Calculated properties

Task: estimate the r²SCAN+rVV10//rev-vdW-DF2 result for HCO* -> CH* + O* on δ-Ni2Si(100) with Ni termination, in the b < a < c setting (remark: the same calculation in rev-vdW-DF2 missed its lab check).
Answer: intrinsic activation energy of the surface step, from the adsorbed reactant 1.00 eV